Simulation summary

Calculations on an As atom occupying a S lattice site (As$_\text{S}$) (site 1 of 3) in tetragonal indium sulfide (site fraction 1/24) with LDA (remark: doubtful) yield a M$_{tot}$ per cell of 0.330 Bohr magnetons and a max. atomic spin moment m$_{s}$ of 0.164 Bohr magnetons.
Calculations on the neutral Ga vacancy (V$_\text{Ga}$) (site 2 of 3) in Sc$_{4}$InGa$_{3}$N$_{8}$ (scandium indium gallium nitride) (space group P3m1) (simulation box of 48 atoms) with PBEsol (remark: doubtful: the cell isn't fully relaxed) yield a M$_{tot}$ per cell of 1 Bohr magnetons and a max. atomic spin moment m$_{s}$ of 0.373 Bohr magnetons.
With rSCAN, we obtain for a Fe atom occupying a Si lattice site (Fe$_\text{Si}$) (site 2 of 2) in kyanite (Al$_{2}$SiO$_{5}$) (site fraction 1/4) a M$_{tot}$ per cell of 4 Bohr magnetons and a max. atomic spin moment m$_{s}$ of 3.280 Bohr magnetons.
Calculations on a Bi atom occupying a Rh lattice site (Bi$_\text{Rh}$) in BaSr$_{2}$RhO$_{5}$ (barium strontium rhodium oxide) (space group Immm) (site fraction 1/4) with HISS yield a M$_{tot}$ per cell of 2 Bohr magnetons and a max. atomic spin moment m$_{s}$ of 0.716 Bohr magnetons.
With PBEsol, we obtain for the neutral Mg vacancy (V$_\text{Mg}$) (site 2 of 2) in magnesium sulfide (MgS) (space group Pmmn) (simulation box of 72 atoms) a M$_{tot}$ per cell of 2 Bohr magnetons and a max. atomic spin moment m$_{s}$ of 0.367 Bohr magnetons.
With r²SCAN+rVV10, we obtain for Au substituting for Si (6-fold site) in BaSi4O9 (space group P-6c2) (1 in 8) a M$_{tot}$ per cell of 1 Bohr magnetons and a max. atomic spin moment m$_{s}$ of 0.418 Bohr magnetons.
With r²SCAN+D3(BJ), we obtain for neutral interstitial O (O$_\text{i}$) in Ag$_{2}$AuGaF$_{6}$ (silver gold gallium fluoride) (space group C2/m) (simulation box of 30 atoms) a M$_{tot}$ per cell of 2 Bohr magnetons and a max. atomic spin moment m$_{s}$ of 0.677 Bohr magnetons.
With r2SCAN, we obtain for the neutral Zn vacancy (V$_\text{Zn}$) in Mg$_{4}$CdZnO$_{6}$ (magnesium cadmium zinc oxide) (space group C2/m) (simulation box of 48 atoms) a M$_{tot}$ per cell of 2 Bohr magnetons and a max. atomic spin moment m$_{s}$ of 0.177 Bohr magnetons.
Calculations on the neutral Mn vacancy (V$_\text{Mn}$) (site 2 of 2) in MnBi$_{2}$Te$_{4}$ (manganese bismuth telluride) (space group P-1) (simulation box of 28 atoms) with r²SCAN+rVV10 (remark: not the ground state) yield a M$_{tot}$ per cell of 13 Bohr magnetons and a max. atomic spin moment m$_{s}$ of 4.481 Bohr magnetons.
Calculations on a Mg atom occupying a Na lattice site (Mg$_\text{Na}$) in monoclinic sodium hydroxide (site fraction 1/8) with LDA (remark: doubtful) yield a M$_{tot}$ per cell of 0.072 Bohr magnetons and a max. atomic spin moment m$_{s}$ of 0.010 Bohr magnetons.
Calculations on a neutral Sb-on-Se antisite in Sb2SeTe2 (space group Pnma) (40-atom cell) with r2SCAN (remark: doubtful) yield a M$_{tot}$ per cell of 1 Bohr magnetons.
Calculations on the neutral Y vacancy (V$_\text{Y}$) in K$_{2}$YSbTe$_{4}$ (space group P2/m) (simulation box of 32 atoms) with BLYP (remark: doubtful: the moment doesn't fit the electron count, so bands are partly filled on this k-mesh) yield a M$_{tot}$ per cell of 2.042 Bohr magnetons and a max. atomic spin moment m$_{s}$ of 0.200 Bohr magnetons.